Formula; Space group; Case; Theory; Remark; Result
one Sn atom dissolved in the fluorosilicate dielectric (SiOF) with 7% F; -; q = +2, midgap Fermi level, mean over the most stable site in each supercell; r²SCAN; "not checked against measurements; the glass is a bond-switching model"; "solution energy (against bulk Sn) 3.09 eV; solution energy (against a free Sn atom) -0.04 eV"
MoO2Br(ads) → MoO2(ads) + Br(ads) on Si-terminated tetragonal MoSi2(112); -; -; harmonic transition-state theory on optB88-vdW//rev-vdW-DF2; "the same calculation in rev-vdW-DF2 missed its lab check on barriers; the surface itself rearranges"; "log10 of the forward rate constant in s⁻¹ (200 °C) 10.3; log10 of the forward rate constant in s⁻¹ (300 °C) 10.6; log10 of the forward rate constant in s⁻¹ (400 °C) 10.9"
Si3Ge (P-4m2) with Bi on 4.17% of the Si sites (1.5×10²¹ cm⁻³); -; ordered alloy, periodic array of neutral dopants, site beside 2 Si and 2 Ge, at the undoped r2SCAN lattice, site symmetry mm2, no spin-orbit coupling; HSE06 on r²SCAN geometries; "not checked against measurements; another form is close in energy, and other methods may prefer it"; number of free electrons per dopant 1
gaseous CHFBr2; -; name: dibromofluoromethane; ωB97M-V//ωB97X-D3(BJ); -; change in the cation's energy on relaxing from the neutral's geometry (the cation is rearranged) -0.45 eV
gas-phase dissociative ionization e⁻ + ZrCp(OH) → Zr(OH) + Cp⁺ + 2 e⁻; -; -; PBE0-D3(BJ)//ωB97X-D3(BJ); not checked against measurements; thermochemical threshold energy at 0 K 12.98 eV
gas-phase negative ion formation via e⁻ + WSF → WS⁻ + F; -; -; PBE0-D3(BJ)//ωB97X-D3(BJ); "not checked against measurements; includes a large, rough spin-orbit shift; a ground state's spin is unsure"; thermochemical threshold energy at 0 K 4.50 eV
O-terminated TiN(111) (1 ML of O on the sites of the next N layer, with H on one third of the O atoms); -; F atom (bonded to Hf) of intact adsorbed HfF4, adsorbed at an areal density of 1.08/nm²; PBEsol ΔSCF on r²SCAN+rVV10 geometries; "its lab check passed, but had no case like this; an idealized termination; the hole is probably overscreened in this small cell; a charge-transfer final state, so the main line may lie higher"; core-level F 1s binding energy (from the Fermi level, calibrated to one measured line) 685.28 eV
gaseous OsS3⁺; -; doublet, cation of: osmium trisulfide; ωB97X-D3(BJ); -; "Os-S distance (center to ligand) 2.045 Å; S-Os-S angle 114 degrees"
gas-phase reaction MoF5(NEtMe) → MoF5 + NEtMe; -; -; a collision-limit estimate on ωB97M-V//PBE0-D3(BJ); "not checked against measurements; unsure, as CCSD(T) disagrees"; "log10 of an upper bound on the high-pressure rate constant in s⁻¹ (200 °C) 0.2; log10 of an upper bound on the high-pressure rate constant in s⁻¹ (300 °C) 3.6; log10 of an upper bound on the high-pressure rate constant in s⁻¹ (400 °C) 6.1"
clean (0001) surface of ruthenium; -; "reaction Hf(NO3)4 → HfN4O12* (with its ring open) at a full inhibitor layer of butanethiol (bound by BuSH → C4H9S* + ½ H2; 5.7 per nm²), less one molecule per cell,, A = 1.57 nm², P = 10 Pa"; transition-state theory on rev-vdW-DF2//r²SCAN+rVV10; "not checked against measurements; from a constrained structure, not a true saddle; the adsorbed precursor is ionized, so this holds only at about one per cell; the inhibitors move aside, over an unknown barrier; the top may be a constrained point on the way into the layer; with estimated vibrations"; "log10 of the net rate per site in s⁻¹, ignoring competing reactions (150 °C) 4.1; log10 of the net rate per site in s⁻¹, ignoring competing reactions (250 °C) 1.8; log10 of the net rate per site in s⁻¹, ignoring competing reactions (350 °C) -0.9"
single Ti_Al defect 5.8 Å beneath the Al-terminated RuAl(100) surface; -; -; rev-vdW-DF2; this method missed its lab check on pure metals; substitution energy (Ti taken from solid Ti, Al returned to solid Al) -0.65 eV
AlMe2Cl adsorbed on bare monoclinic HfO2(001); -; coverage 0.95 per nm², intact; r²SCAN+rVV10; "not checked against measurements; the surface is metastable, as it has a lower form; a bond of the surface opens"; adsorption energy (against half a free [AlMe2Cl]2 molecule) -2.67 eV
ordered Ge0.25Si0.75; P-4m2; Ni dopant on a Ge site (Ni_Ge), alloy with ordered site occupancies; HSE06; this method missed its lab check on levels; emission width at 300 K (hole capture at charge -1) 0.22 eV
gas-phase dissociative electron attachment e⁻ + Si(NMe2)(OH) → Si(NMe2) + OH⁻; -; -; r²SCAN-D4//ωB97X-D3(BJ); not checked against measurements; thermochemical threshold energy at 0 K 3.35 eV
a-InGaZnO4 model prepared by cooling at 270 K/ps; -; "Ga atom (bonded to 4 O; 3.50 Å from the defect) at an O vacancy (charge 0; the missing O was bonded to 2 In and 1 Ga; nearest metals In at 1.7 Å, In at 1.8 Å, Ga at 2.4 Å, Ga at 3.5 Å and In at 3.7 Å)"; HSE06 on r²SCAN geometries; "such values missed their lab check; a learned potential made the glass; includes a lasting rearrangement of the glass"; quadrupole coupling C_Q of ⁷¹Ga 24.3 MHz
H-passivated Si0.5Ge0.5(001)-2×1, except at the reaction site, pseudomorphic to Si with −2.0% in-plane strain; -; reaction Ge2H6(g) → GeH3* + GeH3* (dissociative adsorption) at the two atoms of one dimer (bare Si and bare Si), cell cross-section 2.36 nm² parallel to the surface; rev-vdW-DF2//r²SCAN+rVV10; "not checked against measurements; one random arrangement of the alloy"; "adsorption energy before reaction (negative if bound) -0.48 eV; reaction energy (from the separated reactants to the product) -2.37 eV"